DFT results

HISS run on AlZnZr2 in I4/mmm, tetragonal finished: calculated Eg = 0.00 eV
N12 run on W3Ta in P4/mmm, tetragonal, point defect Zr_Ta, 1/8 substitution (remark: doubtful: it includes the strain energy of another functional's geometry) finished: substitutional energy = 0.76 eV